Calculated properties

With r²SCAN, we obtain for TaCo2B3 (Pnma) a net magnetic moment μ of 0.29 μ_B/atom.
Calculations on Sr3AlTi2O9 (P-3m1) with r²SCAN yield a net magnetic moment μ of 0.06 μ_B/atom.
Calculations on Cs2CeInBr6 (Pmmn) with r2SCAN+U yield a net magnetic moment μ of 0.10 μ_B/atom.
With r²SCAN, we obtain for YIrF7 (P2_1/c) a net magnetic moment μ of 0.00 μ_B/atom.